First-principles data

We ran MACE-MPA-0 (machine-learned potential) on ordered Hf<sub>0.75</sub>Zr<sub>0.25</sub>Te<sub>0.75</sub>S<sub>0.5</sub>Se<sub>0.75</sub> (space group Cm) (remark: doubtful: it includes the strain energy of another functional's geometry) and found that its energy of mixing from Hf3ZrS5Se3 and Hf3ZrTe5Se3 in the Cm structure is 11.77 meV/atom.